Computed values

We ran BEEF-vdW on Ag1 Co7 (space group P-6m2) and found that its DOS within ~0.2 eV of EF is 0.774 states/eV per atom, its spin polarization P close to the Fermi level is -63.99 % and its max. atomic spin moment ms is 1.695 μ_B.